Computed values

Experiment gives Bi2SeTe2 (R-3m) a band gap of 0.3 eV (n-type). GW (G0W0@r2SCAN) predicts that kawazulite (Bi2SeTe2) (+1.8% shear deformation between [11-20] and [1-100]) has a calculated electronic band gap of 0.65 eV.

HSE06 hybrid DFT predicts that Cd5STe4 [R3m] (+0.8% uniaxial strain along [1-100]) has a calculated electronic band gap of 1.12 eV.